{"compound": "InCuCoSc", "space_group": "F-43m, No. 216", "system": "point defect V_Cu⁰, 32-atom cell", "method": "r²SCAN", "density of states within about 0.4 eV of the Fermi level [states/eV per atom]": 0.426, "spin polarisation near the Fermi level [%]": 3.39, "largest spin moment on one atom [μB]": 1.805}